* SiF3–OSiH3 + H3O⁺(aq) (Si–O acid hydrolysis, SiO2 cluster model), no extra explicit H2O, [etchant] = 1 M, associative mechanism: r²SCAN-D4/SMD//B3LYP-D4 (remark: this method missed its lab check; with so few waters the separated reactants lie too high, so the etchant seems too reactive) G_rel of the Si–O bond-forming, H-transfer transition state TS1 (25 °C, zero at separated reactants) 111.0 kJ mol⁻¹, free energy ΔG of the reaction intermediate referenced to infinitely separated reactants (adduct, 25 °C) 69.3 kJ mol⁻¹, ΔG_TS2 (Si-O breaking + H transfer, T = 25 °C, relative to the free reactants) 107.5 kJ mol⁻¹, product-complex free energy at 25 °C, referenced to the free reactants 51.6 kJ mol⁻¹
* cleavage of the Si–Cl bond in the Si(SiH3)3–Cl cluster model of halogen-etched silicon by HF2⁻ in aqueous solution, no extra explicit H2O, [etchant] = 1 M, associative mechanism: DLPNO-CCSD(T)/CBS//B3LYP-D4 plus ωB97M-V/SMD solvation (remark: this method missed its lab check; no saddle was found, so a constrained structure stands in for it; in ωB97M-V/SMD it lies below a neighboring minimum, so is no barrier from that side; with so few waters the separated reactants lie too high, so the etchant seems too reactive) G_rel of the Si–F bond-forming, H-transfer transition state TS1 (25 °C, zero at separated reactants) 27.2 kJ mol⁻¹
* Si-H bond of SiF3-H oxidized by aqueous H2O2 in the presence of F⁻, 3 additional explicit water molecules, 1 M preassociated etchant, stepwise oxidation: ωB97M-V/C-PCM//B3LYP-D4 (remark: this method missed its lab check; no saddle was found, so a constrained structure stands in for it) activation free energy from the separated reactants to the first transition state (Si–O bond formation) at 25 °C 22.3 kJ mol⁻¹
* aqueous reaction Si(NH2)2(OH)-N(SiH3)2 + H3PO4 + H3O⁺ (Si–N cleavage, silicon nitride cluster model), 3 extra explicit H2O, [preassociated etchant] = 1 M, associative mechanism: ωB97M-V/C-PCM//B3LYP-D4 (remark: this method missed its lab check; in ωB97M-V/SMD it lies below a neighboring minimum, so is no barrier from that side) activation free energy from the separated reactants to the first transition state (Si–O bond formation) at 25 °C -9.5 kJ mol⁻¹